First-principles data

r2SCAN+rVV10 predicts that RaThBr₆ [P4₂/mcm] has a net moment of 0.00 μB/atom.

r2SCAN+rVV10 predicts that CsRbSnI₆ [P4̄n2] has a net moment of 0.00 μB/atom.

r2SCAN+rVV10 predicts that KSc2InSe4 [P63/mmc] has a net moment of 0.00 μB/atom.

DFT-HSE06 predicts that Sr2PtO [R-3m] has a net moment of 0.00 μB/atom.

r2SCAN+U+rVV10 predicts that Rb₂MnBr₄ [I4/mmm] has a net moment of 0.00 μB/atom.

DFT-r2SCAN predicts that CsLi2In2Sn2 [R-3m] has a net moment of 0.00 μB/atom.

r2SCAN+U predicts that NaFeF₄ [R3̄] (remark: the magnetic order is undecided) has a net moment of 0.00 μB/atom.

DFT-r2SCAN predicts that CaHf(BO3)2 [P63/m] has a net moment of 0.00 μB/atom.

DFT-r2SCAN predicts that SrCa₂Zn₃Pb₃ [P3m1] has a net moment of 0.00 μB/atom.

r2SCAN+U predicts that MnReCl₆ [R3] has a net moment of 0.25 μB/atom.

DFT-PBE predicts that CaErNi4 [F-43m] (remark: 4f moments left out) has a net moment of 0.00 μB/atom.

r2SCAN+U gives Tl₃W₂Cl₉ [R3m] a net moment of 0.00 μB/atom.